zirconium-doped Ga2O3 in the α (R-3c) phase (Zr on 3.12% of Ga sites, 1.3×10²¹ Zr atoms per cm³), neutral dopants on a regular lattice, r2SCAN cell of the dopant-free crystal, SOC off | TASK on r2SCAN geometries (remark: not checked against measurements) | mean energy of the Zr d level in the conduction band relative to the VBM: 6.23 eV | E_bottom(Zr d level in CB) − EV: 6.18 eV | E_max(Zr d level in CB) − Ev: 6.35 eV | filling factor of the Zr d level inside the conduction band (CB): 0.0 % | weight on the Zr site of the Zr d level in the CB: 75 %